Calculated properties

BaLaAu2Sn2 (space group P-3m1) / DFT-r2SCAN / lattice constant a: 4.824 Å / lattice constant c: 8.609 Å / density: 8.687 g/cm³ / mean distance to the nearest neighbour: 3.023 Å / shortest distance from Ba to its first shell of neighbours: 3.679 Å / longest distance from Ba to its first shell of neighbours: 4.305 Å
FeCo2Sb (space group I4/mmm), -1.5% biaxial strain in the (001) plane / DFT-PBEsol / lattice constant a: 3.834 Å / lattice constant c: 6.808 Å / density: 9.807 g/cm³ / mean distance to the nearest neighbour: 2.563 Å / shortest distance from Fe to its first shell of neighbours: 2.563 Å / longest distance from Fe to its first shell of neighbours: 2.711 Å
AuV2 (space group C2/m), -0.8% strain applied along the [001] axis / DFT-r2SCAN / lattice constant a: 9.376 Å / lattice constant b: 3.185 Å / lattice constant c: 6.146 Å / density: 11.34 g/cm³ / mean distance to the nearest neighbour: 2.552 Å / shortest distance from Au to its first shell of neighbours: 2.723 Å
Cl6K2S (space group C2/m) / DFT-r2SCAN / lattice constant a: 11.94 Å / lattice constant b: 6.895 Å / lattice constant c: 6.896 Å / density: 2.313 g/cm³ / mean distance to the nearest neighbour: 2.569 Å / β of the conventional cell: 125.3 °